{"formula": "MnIn18Ga17As35Se", "sg": "Pm", "xc": "r2SCAN+rVV10", "largest atom-resolved magnetic moment [Bohr magnetons]": 4.17, "net magnetization [T]": 0.00, "energy of the lowest non-ferromagnetic order relative to the ferromagnetic state [meV per magnetic atom]": -3}
{"formula": "CuMgF6", "sg": "P-1", "xc": "r2SCAN+rVV10", "largest atom-resolved magnetic moment [Bohr magnetons]": 0.60, "net magnetization [T]": 0.00, "energy of the lowest non-ferromagnetic order relative to the ferromagnetic state [meV per magnetic atom]": -5}
{"formula": "Ca4RuO6", "sg": "R-3c", "xc": "r²SCAN", "largest atom-resolved magnetic moment [Bohr magnetons]": 1.14, "net magnetization [T]": 0.00, "energy of the lowest non-ferromagnetic order relative to the ferromagnetic state [meV per magnetic atom]": -13}
{"formula": "V3O7", "sg": "P21/c", "xc": "r2SCAN+U", "largest atom-resolved magnetic moment [Bohr magnetons]": 0.75, "net magnetization [T]": 0.08}